DFT results

| formula | symmetry | system | functional | remark | result |
|---|---|---|---|---|---|
| β-Ga2O3 | C2/m | La on Ga's site, octahedral Ga site, neutral | r2SCAN + T-matrix | not checked against measurements | lowest phonon scattering resonance frequency (sharp or broad) from phase-shift analysis 1.4 THz |
| Mo(PF3)6 adsorbed on the Mo/N-terminated (001) surface of β-Mo2N | - | - | detailed balance with unit sticking on optB88-vdW//rev-vdW-DF2 | the same calculation in rev-vdW-DF2 missed its lab check on binding energies | base-10 logarithm of the desorption rate constant in s⁻¹ at 200 °C 9.4; base-10 logarithm of the desorption rate constant in s⁻¹ at 300 °C 10.7; base-10 logarithm of the desorption rate constant in s⁻¹ at 400 °C 11.6 |
| diamond-cubic Ge | Fd-3m | Re on Ge's site, in its lowest form at each charge | r²SCAN | one charge would lose its carrier to a band | acceptor level (0/−1) above Ev -0.05 eV; pressure derivative of the (0/-1) level position above the valence-band maximum -5 meV/GPa; rate of change with pressure of EC − ET for the (0/-1) level 51 meV/GPa |
| hydroxylated wurtzite ZnO(0001), with 5.6 bridging OH per nm² | - | etch step *Zn + *OH + HF(g) + H2O(g) → *Zn-F + H2O(g) + H2O(g) (HF turning OH into H2O, with H2O as the proton's relay), 1.08 nm² cell | RPBE//r2SCAN+rVV10 | not checked against measurements; a better way to the gas may need less; a higher saddle may lie on the way; other bonds change too; the polar slab has an unscreened field; the saddle covers only a later part of the step | overall energy barrier (largest increase from any state to a subsequent one, including desorption) 1.50 eV |
| clean AlN(10-10) | - | Si atom (in SiH3; bonded to 3 H, and to N of the surface) of the adsorbed product of the step SiH3(NiPr2) → SiH3* + NiPr2*, 1.08 nm⁻² coverage | PBEsol ΔSCF on r2SCAN+rVV10 geometries | not checked against measurements; the product may have lower forms | shift in Si 2p3/2 binding energy from that of Si bonded to 3 H and N in SiH3(NiPr2) vapor -0.20 eV |
| the gas-phase reaction Al(iPr-amd)Cl2 → Al(CH3)Cl2 + CH3CH(CH3)NC(CH3)NCHCH3 | - | iPr-amd: N,N'-diisopropylacetamidinate | PBE0-D3(BJ) | the same calculation in ωB97M-V missed its lab check on main-group barriers; the saddle lies below the separated products; a bond opens before this saddle, over an unknown barrier | transition-state entropy relative to reactants at 298 K and 1 bar, one step -18 J/(mol K) |
| a-SiO2 bearing 4.1 Si–CH3 groups per nm² | - | one impact of a neutral 25 eV Ar atom, normal incidence, aimed 0.1 Å from the middle of the widest gap between the top atoms, path passing 1.83 Å from O 1.7 Å below the top and 1.53 Å from O 2.5 Å below the top, slab at 0 K | r2SCAN molecular dynamics | not checked against measurements; the total energy wasn't well conserved; one trajectory, not a mean; a learned potential made the glass | exit energy of the reflected Ar 1.23 eV; energy ratio E1/E0 of the scattered Ar projectile 4.9 % |
| zircon-type HfSiO4 | - | La–vacancy defect pair (La_{Hf}–V_{O}), Q = -2, S = 1/2, point group ~Cs | PBEsol on HSE06 geometries | - | total spin-up minus spin-down population of the Hf atoms 0.39 electrons; total spin-up minus spin-down population of the La atoms 0.19 electrons; total spin-up minus spin-down population of the O atoms 0.26 electrons; total spin-up minus spin-down population of the Si atoms 0.16 electrons |
| amorphous indium gallium zinc oxide with an atomic ratio of In:Ga:Zn = 2:1:3 | - | In atom (bonded to 5 O; 3.75 Å from the defect) at an O vacancy (charge 0; the missing O was bonded to 1 In and 3 Zn; nearest metals In at 1.4 Å, Zn at 1.9 Å, Zn at 2.0 Å, Zn at 2.2 Å and Zn at 3.2 Å) | r²SCAN | such values missed their lab check, which had only other elements; a learned potential made the glass; the sign means little, as η is near 1 | nuclear quadrupole interaction constant C_Q(¹¹⁵In) -147 MHz; asymmetry parameter of the nuclear quadrupole interaction 0.95 |
| reaction Si3H8* → SiH3SiH2* + SiH3* on Si-terminated PtSi(011) (axes b < a < c) precovered with 5.1 F per nm² | - | cell cross-section 1.58 nm^2 | RPBE//rev-vdW-DF2 | not checked against measurements; it may split as it lands | reaction energy with each species adsorbed separately 0.01 eV |
| transition state for diffusion of H into the Si-terminated MnP-type RhSi(011) surface | - | axes b < a < c, the most weakly bound atom of an adsorbed layer of 10.1 H atoms/nm² (8 per cell), with the others left on the surface, between its most stable site on the surface and that up to 2.15 Å deep | rev-vdW-DF2 | - | maximum host-atom displacement induced by all H atoms in the cell 0.46 Å; total host strain energy E_strain from all H atoms in the cell 1.15 eV |
| oxygen vacancy (V_O) in the vicinity of the Si4O5N2/Si(001) interface | - | 4.7 Å into the amorphous Si4O5N2 from interface 1, total charge 0, reaction: among the atoms of Si-Si + HF, a step that breaks F-H and forms Si-H and Si-F | r2SCAN+rVV10 | one path at one site in one model; a more direct path may be much lower; may include a change elsewhere in the stack; the products have a lower arrangement; not checked against measurements | energy of the transition state relative to the final state 3.99 eV |